First-principles data

Crystal; Symmetry; Functional; net magnetic moment μ [μ_B/atom]
MgAuSb; P63mc; r2SCAN; 0.00
WReS3Br; No. 2; r2SCAN+rVV10; 0.00
Na2Tl12TiNb6O24; No. 12; HSE06; 0.00
MgAl2Si4C6; No. 164; r2SCAN; 0.00
NbF4; No. 139; r2SCAN+rVV10; 0.00
ordered Mg0.5Zn0.5O; No. 187; r2SCAN; 0.00
ordered Na3BiMgHg0.5Cd0.5O6; No. 3; r2SCAN; 0.00
LiTaO3; P21/c; r2SCAN; 0.00